DFT results

## an O vacancy near the interface of nitrided SiO2 on the polar faces of 4H-SiC, 3.9 Å into the amorphous SiO2 from interface 1, the Si face, (0001), of 4H-SiC against nitrided SiO2, at a site bonded to 2 Si
HISS results
remark: one site in one model; one charge is only metastable; the same calculation in HSE06 missed its lab check
transition level above valence band of 4H-SiC (0/-1): 3.80 eV